First-principles data

* monoclinic AcCs₃F₇ (Cm, No. 8): r²SCAN saturation magnetisation μ_0M_s 0.041 T
* orthorhombic V₄As₂N (Pbam, No. 55): r²SCAN saturation magnetisation μ_0M_s 0.080 T, spin polarisation at the Fermi level 4 %